Simulation summary

r2SCAN-L predicts that tetragonal AlKF2Cl2 (P4/mmm) has a cell volume per atom of 18 Å³/atom.
LDA gives Ag5Cu (Pmmm) a lowest zone-centre optic mode frequency (negative when imaginary) of 52.55 cm-1.
PBEsol gives rhombohedral CrRbS2 (R3m) ((10-10) plane strained biaxially by +1%) a cell volume per atom of 21 Å³/atom.
rVV10 predicts that trigonal SeP2O6F2 (P-3) (remark: without LO-TO splitting) has a highest optical phonon frequency at Γ of 995 cm-1.